{"formula": "CdZnS₂", "sg": "Pmc2₁, orthorhombic", "xc": "r2SCAN shifted to the HSE06 gap", "refractive index at 589 nm (along a)": 2.39, "refractive index at 589 nm (along b)": 2.41, "refractive index at 589 nm (along c)": 2.42}